Computed values

Compound, System, Theory, Remark, Core-level Cr 2p3/2 binding-energy shift (relative to Cr bonded to 6 C in gaseous Cr(CO)6) [eV], Initial-state part of the Cr 2p3/2 shift (relative to Cr bonded to 6 C in gaseous Cr(CO)6) [eV], Final-state (screening) part of the Cr 2p3/2 shift (relative to Cr bonded to 6 C in gaseous Cr(CO)6) [eV]
β-Si3N4(0001) with 6.0 NH2 and 6.0 NH per nm², "Cr atom (in C5CrO5; bonded to 5 C, and to N of the surface) of the adsorbed product of the step Cr(CO)6 → Cr(CO)5* + CO, coverage 0.67 per nm²", r2SCAN ΔSCF on r2SCAN+rVV10 geometries, not checked against measurements; the product may have lower forms; less sure for a transition metal in a compound, -2.65, -1.74, -0.91